Compound	Symmetry	Functional	Electronic density of states near the Fermi level (within about 0.4 eV) [states/eV per atom]
hexagonal dinickel germanide	P6$_3$/mmc	vdW-DF-cx	0.591